Simulation summary

r2SCAN+SOC run on MgCd₇SSe₇ (space group P3m1), Ga_Cd (site 6 of 7), substitution level 1/21 (remark: doubtful: it includes the strain energy of another functional's geometry) finished: energy of substitution = 1.14 eV